Calculated properties

We ran r2SCAN+rVV10 on a BeF2 (10-10) [P3121]/KI (110) [Fm-3m] junction and found that its ideal work of separation (W_sep) is 0.532 J/m2, its minimum distance across the interface d_min is 2.46 Å and its potential step due to the interface dipole is 1.40 eV.

When NdHg (100) [Pm-3m]/CaMnO3 (010) [Pnma] is calculated with r2SCAN+rVV10 with HSE06 band edges (remark: this method failed a lab check: a barrier's change between two metals on one substrate; 4f levels left out), the Schottky barrier height for electrons is -0.442 eV and the Schottky barrier height for holes is 2.35 eV.

We ran HSE06 with r2SCAN's spin-orbit shift on the 2D heterostructure CH/In2Se3-tet and found that its computed Eg(In2Se3-tet) is 1.50 eV and its computed Eg(CH) is 4.32 eV.

We ran r²SCAN on melilite-type Ba2ZnGe2O7 and found that its E_form is -2.38 eV per atom.

We ran r2SCAN+rVV10 on a Ta2Si (101) [I4/mcm]/Li2PdO2 (011) [Immm] junction (remark: this method failed a lab check: work of separation) and found that its ideal work of separation (W_sep) is 3.12 J/m2.

When Fm-3m Au(100) on I-43m Ca4Al6O13(100) is calculated with r2SCAN+rVV10 (remark: this method failed a lab check: work of separation), the ideal work of separation (W_sep) is 0.624 J/m2.

We ran r2SCAN+rVV10 on a PtSi (100) [Pnma]/CuNbO3 (110) [C2/m] junction and found that its minimum distance across the interface d_min is 1.64 Å and its potential step due to the interface dipole is 0.0780 eV.

We ran r2SCAN+rVV10 on Fm-3m Ir(111) on P-3m1 La2O3(0001), fit 2 (remark: this method failed a lab check: work of separation) and found that its ideal work of separation (W_sep) is 1.33 J/m2.